CCSD(T)//ωB97X-D3(BJ) run on gas-phase dissociative electron attachment e⁻ + SiMe2(vinyl) → SiMe2⁻ + C2H3 (remark: not checked against measurements) finished: thermochemical reaction threshold ΔE(0 K) = 2.63 eV
PBE0-D3(BJ)//ωB97X-D3(BJ) run on gas-phase ion-pair formation e⁻ + EtPO3H2 → CH2P(O)(OH)2⁻ + CH3⁺ + e⁻, parent molecule: ethylphosphonic acid (remark: not checked against measurements) finished: thermochemical reaction threshold ΔE(0 K) = 12.03 eV
r²SCAN-D4//ωB97X-D3(BJ) run on gas-phase dissociative electron attachment e⁻ + AlMe2(NH2) → AlMe(NH2) + CH3⁻ (remark: not checked against measurements) finished: thermochemical reaction threshold ΔE(0 K) = 3.42 eV
B2GP-PLYP-D3(BJ)//ωB97X-D3(BJ) run on dissociative electron attachment to gas-phase CrOBr3 yielding CrOBr2⁻ + Br (remark: not checked against measurements; spin-contaminated) finished: thermochemical reaction threshold ΔE(0 K) = -1.38 eV
PBE0-D3(BJ)//ωB97X-D3(BJ) run on the gas-phase dissociative electron attachment e⁻ + MoO2Cl2(AsH3) → MoO2Cl(AsH3) + Cl⁻ (remark: not checked against measurements) finished: thermochemical reaction threshold ΔE(0 K) = -0.14 eV
ωB97M-V//ωB97X-D3(BJ) run on the gas-phase dissociative ionization e⁻ + ZrCpCl2 → ZrCpCl⁺ + Cl + 2 e⁻ (remark: not checked against measurements) finished: thermochemical reaction threshold ΔE(0 K) = 11.38 eV
ωB97M-V//ωB97X-D3(BJ) run on electron-induced heterolytic cleavage NbCl4(NCO) → NbCl3(NCO)⁺ + Cl⁻ in the gas phase (remark: not checked against measurements) finished: thermochemical reaction threshold ΔE(0 K) = 6.92 eV
CCSD(T)//ωB97X-D3(BJ) run on dissociative electron attachment to gas-phase SiH2ClBr yielding SiHClBr⁻ + H (remark: not checked against measurements) finished: thermochemical reaction threshold ΔE(0 K) = 1.40 eV
B2GP-PLYP-D3(BJ)//ωB97X-D3(BJ) run on gas-phase dissociative ionization e⁻ + pyridine → C5H4N (SMILES [c]1ccncc1) + H⁺ + 2 e⁻ (remark: this method's mean absolute error is over its lab check's limit) finished: thermochemical reaction threshold ΔE(0 K) = 18.32 eV
CCSD(T)//ωB97X-D3(BJ) run on the gas-phase dissociative ionization e⁻ + CHF=CF → CHFC⁺ + F + 2 e⁻, parent molecule: 1,2-difluorovinyl radical (remark: not checked against measurements) finished: thermochemical reaction threshold ΔE(0 K) = 15.35 eV
PBE0-D3(BJ)//ωB97X-D3(BJ) run on the gas-phase dissociative ionization e⁻ + SnMe(NH2)2 → Sn(NH2)2⁺ + CH3 + 2 e⁻ (remark: not checked against measurements) finished: thermochemical reaction threshold ΔE(0 K) = 9.26 eV
PBE0-D3(BJ)//ωB97X-D3(BJ) run on gas-phase negative ion formation via e⁻ + AsHF → AsH + F⁻ (remark: not checked against measurements) finished: thermochemical reaction threshold ΔE(0 K) = 0.92 eV
B2GP-PLYP-D3(BJ)//ωB97X-D3(BJ) run on reaction TaO2(g) + e⁻ → TaO⁺(g) + O(g) + 2e⁻ (remark: not checked against measurements) finished: thermochemical reaction threshold ΔE(0 K) = 14.75 eV
B2GP-PLYP-D3(BJ)//ωB97X-D3(BJ) run on the gas-phase dissociative ionization e⁻ + [NbCl5]2 → NbCl5⁺ + NbCl5 + 2 e⁻ (remark: not checked against measurements) finished: thermochemical reaction threshold ΔE(0 K) = 11.01 eV
B2GP-PLYP-D3(BJ)//ωB97X-D3(BJ) run on gas-phase negative ion formation via e⁻ + V(O)H3 → VH3 + O⁻ (remark: not checked against measurements) finished: thermochemical reaction threshold ΔE(0 K) = 5.45 eV
ωB97M-V//ωB97X-D3(BJ) run on TiF4⁻ formation through loss of neutral NH3 in DEA to gaseous TiF4(NH3) (remark: not checked against measurements) finished: thermochemical reaction threshold ΔE(0 K) = -1.01 eV